Computed values

Q: What does DFT (r2SCAN) give for Y₅LiS₈ (space group #82)?
A: The electron band mass is 0.68 m_e.

Q: What does DFT-PBEsol give for KAgSnCl6 (space group P312)?
A: The electron band mass is 0.89 m_e.

Task: estimate the DFT (r2SCAN) result for Sn₂PbSiO₈ (space group #35).
Answer: electron band mass 0.20 m_e

Task: estimate the hybrid DFT (HSE06) result for Na₂Al₂OSe₃ (space group #5).
Answer: electron band mass 0.26 m_e